(Sc, Nb)-codoped t-HfO2 (P42/nmc) with dopants on 3.12% and 3.12% of cation sites, respectively, zero external stress, random alloy modelled by one Hf30ScNbO64 SQS / r²SCAN+rVV10 (remark: this method missed its lab check) / relative energy with respect to the ferroelectric Pca2_1 phase 74.8 meV per formula unit
tetragonal HfO2 (P42/nmc) with cation sites 3.12% occupied by Si and O sites 3.12% vacant, uncompensated, zero external stress, random alloy modelled by one Hf31SiO62 SQS / r²SCAN+rVV10 (remark: this method missed its lab check) / relative energy with respect to the ferroelectric Pca2_1 phase 35.0 meV per formula unit
Pbcn-phase HfO2 with Ba substituting 3.12% of the cations, compensated by O vacancies at 1.56% of O sites, zero external stress, random alloy modelled by one Hf31BaO63 SQS / r2SCAN meta-GGA (remark: not checked against measurements) / relative energy with respect to the ferroelectric Pca2_1 phase 30.0 meV per formula unit
nonpolar orthorhombic Pbcn HfO2 co-doped with 6.25 cat.% Al and 3.12 cat.% Ti and charge-compensated by vacancies on 1.56% of the oxygen sites, zero external stress, random alloy modelled by one Hf29Al2TiO63 SQS / r²SCAN+rVV10 (remark: not checked against measurements) / relative energy with respect to the ferroelectric Pca2_1 phase 45.0 meV per formula unit
tetragonal P42/nmc ZrO2 with Ni substituting 3.12% of the cation sites and charge-compensating vacancies on 1.56% of the O sites, zero external stress, random alloy modelled by one Zr31NiO63 SQS / r2SCAN meta-GGA (remark: the same calculation in r2SCAN+rVV10 missed its lab check) / relative energy with respect to the ferroelectric Pca2_1 phase 23.0 meV per formula unit
antipolar o-ZrO2 (Pbca) with Ti substituted at 6.25% of the cation sites, zero external stress, random alloy modelled by one Zr30Ti2O64 SQS / r²SCAN+rVV10 (remark: not checked against measurements) / relative energy with respect to the ferroelectric Pca2_1 phase -10.3 meV per formula unit
antipolar o-Hf0.5Zr0.5O2 (Pbca) with Ge substituted at 18.8% of the cation sites, zero external stress, random alloy modelled by one Hf13Zr13Ge6O64 SQS / r²SCAN+rVV10 (remark: not checked against measurements; the polar phase is strongly distorted) / relative energy with respect to the ferroelectric Pca2_1 phase 66.7 meV per formula unit
tetragonal P42/nmc Hf0.5Zr0.5O2 with Lu substituting 18.8% of the cation sites and charge-compensating vacancies on 4.69% of the O sites, zero external stress, random alloy modelled by one Hf13Zr13Lu6O61 SQS / r²SCAN+rVV10 (remark: this method missed its lab check; the polar phase is strongly distorted; nearer to cubic than to tetragonal) / relative energy with respect to the ferroelectric Pca2_1 phase -48.3 meV per formula unit